Calculated properties

LaYTl2S4 (P2/m) / r²SCAN / volume: 28 Å³/atom
Zn5S3SeTe (R3m) / BEEF-vdW / volume: 23 Å³/atom
Mg5STe4 (R3m) / HSE / volume: 31 Å³/atom
MgPd5 (P-62m) / GGA-PBEsol / volume: 15 Å³/atom